SnSTe (P2/m, #10); rVV10; V/N: 28.5 Å3/atom
Y₆Ga₃O₂ (I4/mmm, #139); SevenNet-l3i5 (machine-learned potential); V/N: 23.0 Å3/atom